Computed values

[HSE06 on r²SCAN+rVV10 geometries] t-HfO2 (101) slab in vacuum (P42/nmc, 3 cation layers), indexed on a 3.6 × 3.6 × 5.2 Å cell, with 4 H2O taken up on each face per 45 Å² cell (remark: this method missed its lab check; it may have no barrier to the lower form; sensitive to the arrangement of H; only metastable; the k-mesh can miss a band edge): ionisation energy I from bulk Ev (mean of top and bottom faces) = 6.44 eV